a-SiO2 terminated by OH at an areal density of 4.1 nm⁻², band of the bend of OH bonded to Si (mixed with the Si-O stretch of OH bonded to Si; the 2nd highest in wavenumber of 3 such; one mode per cell) at the reacting site before the step O-H* + O-Hf(OH)3* → (O)2Hf(OH)2* + H2O (earlier: HfCl4 binds at O-H and loses Cl as HCl, then H2O replaces the grafted group's Cl with OH, releasing HCl (three times)), simulation cell of 1.5 nm² | DFT (PBEsol) (remark: not checked against measurements; one small patch, and a learned potential made the glass; rough, from few k-points) | absolute IR intensity A per cell (E ∥ surface, both directions summed): 120 km/mol